| formula | space group | case | theory | remark | surface formation energy [J m⁻²] |
|---|---|---|---|---|---|
| ZrNbSb | No. 62 | (100) facet, 3.7 Å thick layer | optB88-vdW | doubtful: it includes the strain energy of another functional's geometry | 1.85 |